Formula; Space group; Case; Functional; Remark; Result
hydroxylated monoclinic HfO2(-111), with 2.3 terminal OH and 2.3 bridging OH per nm²; -; "F atom (bonded to C; F-C 1.31 Å) of intact adsorbed hexafluorobutadiene, coverage 0.76 per nm²"; r2SCAN on r2SCAN+rVV10 geometries; a bond of the surface opens; "Bader charge on F in the ground state -0.65 e; final-state partial charge on F from Bader analysis, including the charge of the core hole 0.08 e; number of electrons gained by the adsorbate on core-hole formation from Bader analysis, which overestimates the charge transfer 0.15"
Ru(CO)3⁻ formation by electron attachment to gas-phase RuCl(CO)3 with loss of a neutral chlorine atom; -; -; PBE0-D3(BJ)//ωB97X-D3(BJ); not checked against measurements; 0 K thermochemical limit for the reaction 1.70 eV
reaction Ir(cyclo[CCH2CH2CHCHCH2CH2CH])(Cp)* → Ir(Cp)* + cyclo[CCH2CH2CHCHCH2CH2CH]* on Ir(211); -; -; RPBE//rev-vdW-DF2; this method puts whole depositions too far uphill; ΔE_rxn (species adsorbed separately) -1.04 eV
bare TiN(100) slab; -; "tricarbonyl(trimethylenemethane)ruthenium adsorbed on a full inhibitor layer of butylamine (bound by BuNH2 → C4H10N* + ½ H2; 5.6 per nm²), supercell area 1.78 nm², p_gas = 10 Pa"; transition-state theory on rev-vdW-DF2//r2SCAN+rVV10; "not checked against measurements; its electronic state is in doubt; with estimated vibrations"; lg θ_eq for molecular adsorption at 250 °C, with no reactions considered -12.2
electron-attachment-induced cleavage of vapor-phase BiF5 into neutral BiF4 and the atomic fluorine anion; -; -; B2GP-PLYP-D3(BJ)//ωB97X-D3(BJ); not checked against measurements; 0 K thermochemical limit for the reaction -0.75 eV
Al; Fm-3m, #225; open [11-2] step on the (111) surface, vicinal model: unreconstructed (132), single-height steps, terrace width = 5.7 Å; r2SCAN+rVV10 on rescaled PBEsol geometries; "rough, as it depends on the slab's thickness; such dipoles came out smaller than the few measured ones"; step-edge dipole p_step per unit cell along the step (positive if the work function drops) -0.087 D
ZrHfO4; Pc, #7; Zr vacancy defect adjacent to an O vacancy defect, polar orthorhombic phase, Hf and Zr in alternate (001) planes, charge -1, spin 1/2, on the O site with 1 Hf and 2 Zr at a mean 2.11 Å, about C1 symmetry, nucleus: O with 2 Hf at 2.10 to 2.11 Å and 1 Zr at 2.11 Å, 2.7 Å from the atom with the most spin; r2SCAN on HSE06 geometries; "this charge is never the stable one; in a test radical the isotropic part was over 25% off the all-electron value"; "¹⁷O A_iso -7.29 MHz; anisotropic ¹⁷O hyperfine coupling constant b (A∥ = a + 2b) -4.76 MHz"
reaction cyclo[CH2CH2CH2CH2CH]* → cyclo[CH2CH2CH2CHCH]* + H* on Si-terminated HfSi(210) (axes b < c < a); -; -; harmonic transition-state theory on r2SCAN+rVV10//rev-vdW-DF2; the same calculation in rev-vdW-DF2 missed its lab check on barriers; "log10 k_f(200 °C) in s⁻¹ 9.5; log10 k_f(300 °C) in s⁻¹ 10.1; log10 k_f(400 °C) in s⁻¹ 10.6; log10 of the reverse reaction rate per site in s⁻¹ at unit coverages and 300 °C 9.2"
glassy InGaZnO4; -; Zn atom (bonded to 4 O at 1.93 to 2.01 Å), quenched sample no. 2, free of defects; HSE06 on r2SCAN geometries; "such values missed their lab check; a learned potential made the glass"; ⁶⁷Zn quadrupolar coupling constant C_Q 22.2 MHz
gaseous SnMe2F2; -; name: difluorodimethyltin; binary-encounter-Bethe (BEB) theory on Hartree-Fock orbitals with an ωB97M-V threshold; not checked against measurements; "total ionisation cross section σ_ion for 100 eV electrons 10.2 Å²; total ionisation cross section σ_ion for 200 eV electrons 8.55 Å²; total ionisation cross section σ_ion for 500 eV electrons 5.25 Å²; total ionisation cross section σ_ion for 1000 eV electrons 3.24 Å²"
gas-phase electron-impact dissociative ionization Y(NH2) + e⁻ → NH2⁺ + Y + 2e⁻; -; -; ωB97M-V//ωB97X-D3(BJ); "not checked against measurements; an atom's spin-orbit lowering may be too small"; 0 K thermochemical limit for the reaction 15.35 eV
layered hexagonal Ga0.75Sc0.25N alloyed with Al (33.3% of the cation sublattice), flat layers imposed; -; zero stress, one Ga20Al16Sc12N48 special quasirandom structure (SQS); r2SCAN+rVV10; -; "average Bader charge of Ga 1.68 e; average Bader charge of Al 2.51 e; average Bader charge of Sc 1.89 e; average Bader charge of N -2.01 e"
wurtzite AlN; P63mc; B on Al's site, charge +1, spin 1/2, about Cs symmetry, nucleus: Al with 4 N at 1.88 to 1.90 Å, 4.62 Å from the atom with the most spin, mean of 2 alike; HSE06; the isotropic part lacks core polarization; "aluminum-27 A-tensor principal value closest to zero 2.38 MHz; intermediate-magnitude principal value of the ²⁷Al hyperfine tensor 2.40 MHz; principal ²⁷Al hyperfine coupling of largest magnitude 5.69 MHz"
CH3CCH adsorbed on Si-terminated C49-TiSi2(021) (axes a < c < b); -; -; detailed balance with unit sticking on r2SCAN+rVV10//rev-vdW-DF2; the same calculation in rev-vdW-DF2 missed its lab check on binding energies; "lg(k_des/s⁻¹) at T = 200 °C -7.2; lg(k_des/s⁻¹) at T = 300 °C -2.9; lg(k_des/s⁻¹) at T = 400 °C 0.2"
hexagonal GaN; -; B replacing Ga, charge 0, C3v symmetry, local vibrational mode: the highest of 4, 2-fold degenerate; r²SCAN; may lie within the host's longitudinal optical band; ¹¹B→¹⁰B isotope shift of the harmonic frequency for the defect's B atom 14.7 cm⁻¹
amorphous In-Ga-Zn-O (In:Ga:Zn = 2:1:1); -; O atom (neighbours Ga at 1.92 Å (which has 5 O), In at 2.08 Å (6 O), In at 2.11 Å (6 O)), quenched sample no. 4, free of defects; HSE06 ΔSCF on r2SCAN geometries; "not checked against measurements; a learned potential made the glass"; O 1s core-level binding energy shift relative to the O average in the defect-free film -0.59 eV
greenockite (CdS); -; interstitial Cr; r2SCAN+rVV10 with HSE06 band edges; "a lower state may be missing; a further charge may be stable"; lowest value of q among the stable charge states 0.00 e
bilayer of α-In2Se3-type In2S3 (fourfold side down) on α-In2Se3-type In2S3 (fourfold side up) sliding from AcBbA BaAcB to AcBbA CbBaC stacking; -; bottom-up stacking notation, uppercase anions; optB86b-vdW; "not checked against measurements; a layer's own planes slip at some shifts, so it may keep its form only by symmetry; sensitive to the choice of valence shells"; "interlayer binding energy (in AcBbA CbBaC stacking) 19.02 meV/Å²; peak interlayer shear stress (out of AcBbA CbBaC stacking) 372 MPa"
amorphous Ga-Zn oxide (Ga:Zn = 5:1); -; "Ga atom (neighbours O at 1.83, 1.85, 1.87 and 1.89 Å; nearest metal Ga at 3.07 Å; 4.64 Å from the defect) at an O vacancy (charge +1; the missing O was bonded to 3 Ga; nearest metals Ga at 1.8 Å, Ga at 1.9 Å, Ga at 2.5 Å, Zn at 3.1 Å and Ga at 3.4 Å)"; HSE06 on r2SCAN geometries; "not checked against measurements; a learned potential made the glass; this method's Ga and In couplings were 30 to 70% too small in two measured radicals; the isotropic part lacks core polarization; this form is never the stable one in HSE06"; "A_iso(⁶⁹Ga) 52.6 MHz; ⁶⁹Ga principal hyperfine coupling (smallest in magnitude) 49.6 MHz; gallium-69 principal hyperfine parameter A of intermediate magnitude 49.7 MHz; largest-magnitude principal value of the ⁶⁹Ga hyperfine tensor 58.6 MHz"
RuCl4 + Al → RuCl3 + AlCl reaction with all species adsorbed on Ru(0001); -; -; r2SCAN+rVV10//rev-vdW-DF2; "the same calculation in rev-vdW-DF2 missed its lab check; further bonds break past the saddle"; barrier height from the separately adsorbed reactants 0.39 eV
gas-phase reaction Hf(NHMe)(OMe)3 → HfH(OMe)3 + HN=CH2; -; -; CCSD(T)//PBE0-D3(BJ); not checked against measurements; enthalpy change of the reaction at 298 K 193.2 kJ/mol
Mo adatom on Mo/Si-terminated A15 Mo3Si(100); -; ideal surface with the energetically preferred termination; PBEsol + transition-state theory with r2SCAN vibrations; the same calculation in r2SCAN missed its lab check on pure metals' adatoms; "log10 D_slow (defect diffusivity in cm²/s along the slower of two orthogonal surface axes, 300 °C) -19.1; decadic logarithm of δD in cm³ s⁻¹ for mass transport by surface diffusion at 100 °C along the slower of two mutually perpendicular surface axes, with the crystal at stoichiometry -53.5; decadic logarithm of δD in cm³ s⁻¹ for mass transport by surface diffusion at 300 °C along the slower of two mutually perpendicular surface axes, with the crystal at stoichiometry -38.2; decadic logarithm of δD in cm³ s⁻¹ for mass transport by surface diffusion at 400 °C along the slower of two mutually perpendicular surface axes, with the crystal at stoichiometry -34.0"
Al/Ni-terminated NiAl(110) with one Al atom 2.1 Å below the surface replaced by Ga; -; -; rev-vdW-DF2; -; "vertical offset of Ga above the highest atoms of the clean substrate -2.14 Å; Ga displacement from the ideal lattice site 0.01 Å; shortest d(Ga–Ni) 2.41 Å; shortest d(Ga–Al) 2.88 Å; QTAIM charge of Ga 0.21 e; greatest distance moved by a host atom 0.02 Å"
bare TiN(100) surface relative to an amorphous Si3N4 surface with NH2 and NH densities of 4.3 and 4.3 nm⁻²; -; initial uptake of tricarbonyl(trimethylenemethane)ruthenium with no inhibitor, under 10 Pa of precursor; transition-state theory on optB88-vdW//r2SCAN+rVV10 (no better than guessing on published processes); "r2SCAN+rVV10 missed its lab check on sticking probabilities; first steps on ideal surfaces, not a film's selectivity; one patch of a glass that a learned potential made; the limits are for a further step that takes 1 s or no time; the slab has a lower form; this approach missed its lab check on selectivity"; "lower bound on log₁₀(r_TiN(100)/r_Si3N4) at 150 °C 5.0; lower bound on log₁₀(r_TiN(100)/r_Si3N4) at 250 °C 1.6; lower bound on log₁₀(r_TiN(100)/r_Si3N4) at 350 °C -0.8; upper end of the estimated range of log10 of the TiN(100)-to-Si3N4 uptake rate ratio at 150 °C 11.7; upper end of the estimated range of log10 of the TiN(100)-to-Si3N4 uptake rate ratio at 250 °C 11.2; upper end of the estimated range of log10 of the TiN(100)-to-Si3N4 uptake rate ratio at 350 °C 9.0"
(111) face of silicon whose topmost atoms each carry a single hydrogen atom; -; "surface Si atom (bonded to 4 Si; 0.8 Å below the surface's top heavy atom; one of 9 alike)"; HSE06 ΔSCF on r2SCAN+rVV10 geometries; -; "Si 2p3/2 XPS binding energy on the vacuum scale with single-line experimental calibration 104.06 eV; Si 2p3/2 core-level shift with respect to the substrate line 0.00 eV"
gaseous Ru(EtCp)Me⁺; -; doublet, cation of: (ethylcyclopentadienyl)(methyl)ruthenium; ωB97X-D3(BJ); -; "shortest Ru–C bond length (central atom to ligand) 1.990 Å; longest center-to-ligand Ru–C distance 2.305 Å; C-Ru-EtCp angle 127 degrees"
amorphous In-Ga-Zn-O (In:Ga:Zn = 1:2:1); -; "Ga atom (bonded to 5 O; 3.63 Å from the defect) at an O vacancy (charge 0; the missing O was bonded to 1 Ga and 3 Zn; nearest metals Zn at 1.5 Å, Zn at 1.6 Å, Zn at 1.6 Å, Ga at 2.7 Å and In at 3.5 Å)"; r²SCAN; "such values missed their lab check; a learned potential made the glass; the sign means little, as η is near 1"; "⁷¹Ga quadrupolar coupling constant C_Q 8.5 MHz; η_Q 0.99"
zincblende AlP; F-43m, #216; Ga replacing Al, uncharged defects, concentration 1×10^20 cm^-3; r2SCAN + T-matrix and Boltzmann transport; this method missed its lab check; "κ_ph at T = 200 K 90.8 W/(m K); κ_ph at T = 400 K 48.1 W/(m K); κ_ph at T = 600 K 32.9 W/(m K)"
gaseous Ir(NH2)2; -; name: diamidoiridium; binary-encounter-Bethe (BEB) theory on Hartree-Fock orbitals with an ωB97M-V threshold; "not checked against measurements; Hartree-Fock's electronic state may differ from DFT's"; "total ionisation cross section σ_ion for 70 eV electrons 11.5 Å²; total ionisation cross section σ_ion for 100 eV electrons 11.2 Å²; total ionisation cross section σ_ion for 200 eV electrons 9.06 Å²; total ionisation cross section σ_ion for 500 eV electrons 5.41 Å²; total ionisation cross section σ_ion for 1000 eV electrons 3.30 Å²"
bilayer MoSe2 (0° twist, sliding from AbA BcB to AbA CaC); -; compressive normal stress of 0.5 GPa across the layers, letters run bottom to top, capital letters denote anions; optB86b-vdW; "not checked against measurements; sensitive to the choice of valence shells"; "shear domain wall energy γ_DW from the Frenkel-Kontorova model 0.995 eV/nm; formation energy of a tensile domain wall within the FK model 1.590 eV/nm; width of a tensile stacking boundary according to the Frenkel-Kontorova model 5.51 nm"
amorphous In-Ga-Zn oxide (In:Ga:Zn = 1:3:2); -; "O atom (bonded to 1 In, 1 Ga and 1 Zn; to 2 In, 1 Ga and 1 Zn without the defect; 1.43 Å from the defect) at interstitial H (charge -1; as a hydroxyl; nearest metals Ga at 2.4 Å, Ga at 2.4 Å, In at 2.6 Å, In at 2.6 Å and Ga at 3.0 Å)"; r²SCAN; "such values missed their lab check; a learned potential made the glass; it may ionize in a larger cell; metals trap two of the electrons, and in HSE06 such forms are almost never as stable as charge +1"; "C_Q(¹⁷O) -1.89 MHz; η_Q 0.59"
amorphous In-Ga-Zn-O (In:Ga:Zn = 1:1:2); -; "O atom (bonded to 2 Ga and 2 Zn; 3.09 Å from the defect) at an O vacancy holding one H (charge -1; as H on metal; the missing O was bonded to 1 In and 2 Zn; nearest metals Zn at 1.6 Å, Zn at 1.9 Å, In at 2.0 Å, Zn at 3.0 Å and Zn at 3.1 Å)"; HSE06 on r2SCAN geometries; "such values missed their lab check; a learned potential made the glass; it may ionize in a larger cell; metals trap two of the electrons, and in HSE06 such forms are almost never as stable as charge +1"; C_Q(¹⁷O) 2.91 MHz